Simulation summary

Compound; Space group; System; Functional; Remark; Result
Cs2ThI6; -; slab cut parallel to the (111) plane, thickness ≈ 14 Å, indices referred to the ordered cell, Cl substituted for the outermost I; r2SCAN; -; calculated minimum vertical band gap 3.754 eV
ZnAlAsSe; R3m; (11-20) surface, 8.0 Å film; TASK; -; calculated minimum vertical band gap 3.153 eV
RbNaSe; P4/nmm; (100) surface, 12.0 Å film; HSE06; -; calculated minimum vertical band gap 2.550 eV
(11-20) ordered In1.5Al0.5O3 surface; P-6m2; 6.8 Å slab; HISS; -; calculated minimum vertical band gap 3.532 eV
(11-20) ordered In0.5GaAl0.5O3 surface; R-3; 5.2 Å slab; r2SCAN; -; calculated minimum vertical band gap 2.646 eV
In5AsSb4; Imm2; (010) surface, 11.4 Å film; r2SCAN+rVV10; -; calculated minimum vertical band gap 0.736 eV
FrCdP; P4/nmm; -; HSE06; -; calculated minimum vertical band gap 0.809 eV
YTlSSe; P63mc; -; HISS; -; "calculated minimum vertical band gap 3.317 eV; mh* (harmonic average over directions) 0.309 m_e"
InAlNSb; P3m1; (11-20) surface, 3.9 Å film; HSE06; -; calculated minimum vertical band gap 2.346 eV
(100) BaCa3Pd surface; I4mm; 5.7 Å slab; HSE06; doubtful: the gap is so narrow that the bands may be crossed or inverted; calculated minimum vertical band gap 0.120 eV
(010) ordered Mg0.5Cd0.5O surface; Pmmn; 9.0 Å slab; HISS; -; calculated minimum vertical band gap 3.847 eV
ordered Hg0.5Zn0.5Te; I-42d; -; MS-B86bl; -; calculated minimum vertical band gap 0.207 eV